First-principles data

| compound | system | method | remark | smallest-magnitude principal value of the ⁹¹Zr hyperfine tensor [MHz] | intermediate-magnitude principal value of the ⁹¹Zr hyperfine tensor [MHz] | largest-magnitude principal value of the ⁹¹Zr hyperfine tensor [MHz] |
|---|---|---|---|---|---|---|
| monoclinic zirconium dioxide | defect pair of a N atom occupying an O lattice site and a N atom occupying an O lattice site, charge +1, spin 1/2, on the O site with 3 Zr at a mean 2.09 Å and the O site with 3 Zr at a mean 2.09 Å, about C1 symmetry, nucleus: Zr with 5 O at 2.10 to 2.19 Å and 2 N at 2.11 to 2.21 Å, 2.11 Å from the atom with the most spin | HSE | the isotropic part is numerically unsure by about 3 MHz; the isotropic part lacks core polarization | 1.84 | 6.55 | 6.79 |